Calculated properties

Na<sub>2</sub>NiNpO<sub>6</sub> in I4/mmm | hybrid DFT (HSE06) | calculated band gap 1.89 eV